Simulation summary

CH₂CCHC(CH₂)O on the Ni/Si-terminated NiSi(010) surface (b < a < c setting) | rev-vdW-DF2 (remark: this method missed its lab check) | energy of formation from CH₄(g), H₂O(g) and H₂(g) 3.99 eV
CHCCH_ads on molybdenum (111) | RPBE//rev-vdW-DF2 (remark: the same calculation in rev-vdW-DF2 missed its lab check) | formation energy with CH₄(g) and H₂(g) as reference states 3.41 eV
CH₂N_ads on ruthenium (0001) | optB88-vdW//rev-vdW-DF2 (remark: the same calculation in rev-vdW-DF2 missed its lab check) | energy of formation from CH₄(g), NH₃(g) and H₂(g) 0.44 eV
oxygen vacancy near the a-SiO₂/a-InGaZnO₄ interface, layer: amorphous InGaZnO₄, distance from interface 2: 3.1 Å, bonded atoms: 1 Ga + 1 In + 1 Zn, Fermi level: VBM of a-InGaZnO₄, reference: O₂ molecules | r²SCAN (remark: one site in one model; not checked against measurements) | formation energy, charge state +1 2.28 eV | formation energy, charge state 0 3.70 eV
SiClOC(CH3)(CHC(CH3)(O)) adsorbed on Ru/Si-terminated CsCl-type RuSi(110) | RPBE//rev-vdW-DF2 (remark: the same calculation in rev-vdW-DF2 missed its lab check) | formation energy, gas references CH₄, H₂O, SiH₄, HCl and H₂ 5.41 eV
PO on the Al-terminated (001) surface of θ-phase CuAl₂ | RPBE//rev-vdW-DF2 (remark: the same calculation in rev-vdW-DF2 missed its lab check) | energy of formation from H₂O(g), PH₃(g) and H₂(g) -1.32 eV
H adatom on Al/Sc-terminated Al₃Sc(111) at an initial N coverage of 13.8 nm⁻², 1.16 nm² surface supercell | optB88-vdW//rev-vdW-DF2 (remark: the same calculation in rev-vdW-DF2 missed its lab check on clean surfaces; the surface itself rearranges; the layer rearranges into a lower form than its reference; the layer is metastable) | reaction energy of formation from gaseous H₂ -0.80 eV | weakening of adsorption relative to the clean surface (positive if weaker) -0.37 eV
N on O's site in amorphous In-Zn oxide (In:Zn = 2:1), at an O site originally bonded to Zn at 1.94 Å, Zn at 2.03 Å, In at 2.19 Å, In at 2.20 Å, Fermi level at the conduction band minimum, against ½N2 and ½O2 | HISS (remark: a learned potential made the glass; not checked against measurements, and a related check on crystals missed; one site in one model) | formation energy of the defect in the +1 charge state 6.01 eV | formation energy of the defect in the -1 charge state 4.07 eV
Pt(acac) adsorbed on Pt(111), acac: acetylacetonate | r²SCAN+rVV10//rev-vdW-DF2 (remark: the same calculation in rev-vdW-DF2 missed its lab check) | formation energy w.r.t. Pt(s) + CH₄(g) + H₂O(g) + H₂(g) 5.93 eV
Rh(cod)Cp adsorbed on Rh(111) precovered with 5.7 NH per nm², 1.57 nm² cell, cod: 1,5-cyclooctadiene | rev-vdW-DF2 (remark: this method missed its lab check on clean surfaces) | formation energy (against Rh(cod)Cp(g)) -1.05 eV
adsorbed BN on the Si-terminated (011) facet of PtSi (axes chosen so that b < a < c) | rev-vdW-DF2 (remark: this method missed its lab check) | energy of formation from BH₃(g), NH₃(g) and H₂(g) -0.43 eV
Ti(HCl)CpNCl adsorbed on N/Ti-terminated TiN(100) | optB88-vdW//rev-vdW-DF2 (remark: the same calculation in rev-vdW-DF2 missed its lab check; some starts fell apart, so it may be short-lived) | ΔE_form, energy zero set by solid Ti and CH₄, HCl, NH₃ and H₂ gases 2.19 eV